r2SCAN meta-GGA gives PbHgTe2 [C2/m] an average distance from the Hg site to the atoms in its nearest-neighbour shell of 3.020 Å.